Calculated properties

La,Si-codoped polar orthorhombic (Pca2_1) ZrO2 with La on 6.25% and Si on 3.12% of the cation sites and compensating vacancies on 1.56% of the O sites, stress-free, Zr29La2SiO63 SQS supercell, one configuration by r2SCAN+rVV10 -> effective coordination number of La 7.0, mean bond distance of La to its bonded neighbours 2.396 angstrom, effective coordination number of Zr 6.4, mean bond distance of Zr to its bonded neighbours 2.139 angstrom, effective coordination number of Si 4.0, mean bond distance of Si to its bonded neighbours 1.679 angstrom
lanthanum-doped ZrO2, monoclinic P21/c polymorph, 6.25% cation-site substitution, 1.56% of O sites vacant as compensation, epitaxially strained to the (111) plane of the polar phase at -3% biaxial strain, in its own lowest-energy orientation, single Zr30La2O63 SQS by r2SCAN+rVV10 -> effective coordination number of La 6.2, mean bond distance of La to its bonded neighbours 2.362 angstrom, effective coordination number of Zr 6.4, mean bond distance of Zr to its bonded neighbours 2.125 angstrom, effective coordination number of O 3.3, mean bond distance of O to its bonded neighbours 2.131 angstrom
Pca2₁ HfO2 with La on 3.12% and Ta on 3.12% of the cation sites, stress-free, Hf30LaTaO64 SQS supercell, one configuration by r2SCAN+rVV10 -> effective coordination number of La 6.8, mean bond distance of La to its bonded neighbours 2.360 angstrom, effective coordination number of Hf 6.7, mean bond distance of Hf to its bonded neighbours 2.132 angstrom, effective coordination number of Ta 6.6, mean bond distance of Ta to its bonded neighbours 2.048 angstrom
anatase TiO2:La (2 La replacing Ti, 1 O vacancy, 8-formula-unit cell), lowest in energy of the arrangements tried, cell shape and volume relaxed, space group P1 by r2SCAN+rVV10 (remark: not checked against measurements; the anatase cell is probably only metastable; the anatase cell is partly reconstructed) -> effective coordination number of La 6.3, maximum displacement of lanthanum atoms from their ideal sites 0.98 angstrom, maximum displacement of oxygen atoms from their ideal sites 1.53 angstrom
monoclinic Hf0.5Zr0.5O2, space group P21/c, with La on 12.5% and W on 6.25% of cation sites, stress-free, Hf13Zr13La4W2O64 SQS supercell, one configuration by r2SCAN+rVV10 (remark: the monoclinic phase is strongly distorted) -> effective coordination number of La 6.8, mean bond distance of La to its bonded neighbours 2.399 angstrom, effective coordination number of Hf 6.1, mean bond distance of Hf to its bonded neighbours 2.106 angstrom, effective coordination number of Zr 6.1, mean bond distance of Zr to its bonded neighbours 2.129 angstrom
perovskite SrTiO3:La,Al (1 La_Sr + 1 Al_Ti per 4 f.u.), most energetically favorable configuration examined, (111) film epitaxially constrained to the SrRuO3 lattice, symmetry P1 by r2SCAN+rVV10 (remark: not checked against measurements; for one orientation of the dopants) -> effective coordination number of La 10.9, maximum displacement of lanthanum atoms from their ideal sites 0.10 angstrom, average Ti–ligand bond length 1.957 angstrom, shortest Ti bond length 1.918 angstrom, effective coordination number of Ti 6, maximum displacement of titanium atoms from their ideal sites 0.04 angstrom
lanthanum-doped Hf0.5Zr0.5O2, antipolar orthorhombic phase (Pbca), 6.25% of cation sites doped, 1.56% of oxygen sites vacant as compensation, epitaxially strained to the (111) plane of the polar phase at +1% biaxial strain, in its own lowest-energy orientation, single Hf15Zr15La2O63 SQS by r2SCAN+rVV10 -> effective coordination number of La 6.6, mean bond distance of La to its bonded neighbours 2.403 angstrom, effective coordination number of Hf 6.7, mean bond distance of Hf to its bonded neighbours 2.140 angstrom, effective coordination number of Zr 6.6, mean bond distance of Zr to its bonded neighbours 2.152 angstrom